Within GGA-PBEsol, strontium lead tin oxide (SrPb2SnO) in No. 123 is found to have an energy of formation of -0.8 eV/atom.
Within vdW-DF-C09, NbReSeTe3 in No. 156 is found to have an energy of formation of -0.2 eV/atom.
SrZnAsI in No. 166 was studied in vdW-DF3-opt1, where its energy of formation equals -1.2 eV/atom.
CsIrS2 in R-3m was studied in RPA@r2SCAN, where its energy of formation equals -0.9 eV/atom.
Within HSE06, Rb4PI in No. 166 is found to have an energy of formation of -0.7 eV/atom.
the Hf-Li-In compound Hf2LiIn in No. 123 was studied in LDA, where its energy of formation equals 0.1 eV/atom.
Within r²SCAN, LiAgIn2Se3Te in No. 1 is found to have an energy of formation of -0.7 eV/atom.
the W-Mo-Ru compound WMoRu in No. 129 was studied in HSE06, where its energy of formation equals 0.1 eV/atom.
Ni4GaAs3 in P-6m2 was studied in GGA-PBEsol, where its energy of formation equals -0.3 eV/atom.
the Zr-Cu-Sn compound ZrCuSn in No. 194 was studied in r²SCAN, where its energy of formation equals -0.4 eV/atom.
Within TM, NaRhS2 in R-3m is found to have an energy of formation of -0.8 eV/atom.
Within TM, Fr2AgScBr2Cl4 in No. 139 is found to have an energy of formation of -1.8 eV/atom.